DFT results

Cu3Ga6La2 (P-62m, #189) / DFT-PBEsol / ΔEf -0.43 eV atom⁻¹
O8TiV3 (P1, #1), vanadium-site Al (Al_V) (site 1 of 3), 1 in 9 / DFT-HSE06 (remark: doubtful: the cell isn't fully relaxed) / density of states within about 0.4 eV of the Fermi energy 0.000 states/eV per atom / total spin moment ms of the cell 7 Bohr magnetons / maximum atom-resolved spin moment 0.837 Bohr magnetons
As2BeK4 (R-3m, #166), neutral vacancy on the Be sublattice (V_Be), 49-atom cell, from the pure elements / DFT-r2SCAN / E_f 1.45 eV
AgCa2InSe4 (I-42m, #121) / DFT-r2SCAN / C33 45.94 GPa / C44 6.52 GPa / νH 0.427 / longitudinal acoustic velocity (polycrystalline average) 3.463 km s⁻¹ / speed of sound (shear waves, polycrystal) 1.239 km s⁻¹ / θD from elastic constants 132.3 K
As3Se4 (C2/m) / r²SCAN+D3(BJ)-ATM / density of states within about 0.4 eV of the Fermi energy 0.177 states/eV per atom
cotunnite hafnium dioxide, Hf-site Co (Co_Hf), 25% Co / DFT-r2SCAN / total spin moment ms of the cell 1 Bohr magnetons / maximum atom-resolved spin moment 1.026 Bohr magnetons
KAl2NbO6 (C2/c), (001) surface, 5.7 Å film / DFT-PBEsol / average nearest-neighbor distance 1.876 Å / separation of the film's two opposite outermost atomic planes 4.131 Å / separation of the closest pair of atoms 1.754 Å
Co2PdPt (P4/mmm, #123) / SevenNet-l3i5 (machine-learned potential) (remark: without LO-TO splitting) / maximum zone-center phonon frequency (no LO-TO splitting) 270 cm^-1
Co2Ga2Y (P4/nmm, #129), (100) face, 4.0 Å film / MACE-MPA-0 (machine-learned potential) / surface energy 1.12 J/m^2
Au4InSr (F-43m, #216), Sr-site K (K_Sr), 12.5% K / DFT-PBEsol / density of states within about 0.4 eV of the Fermi energy 0.491 states/eV per atom
GaInS2 (P21/m, #11) / PET-OMAD-S (machine-learned potential) / lowest optical-branch frequency at the BZ center (negative for an imaginary mode) 39.93 cm^-1
Sn3SiO8 (Immm) / DFT-PBEsol / longitudinal acoustic velocity (polycrystalline average) 7.132 km s⁻¹ / speed of sound (shear waves, polycrystal) 3.763 km s⁻¹ / θD from elastic constants 561.8 K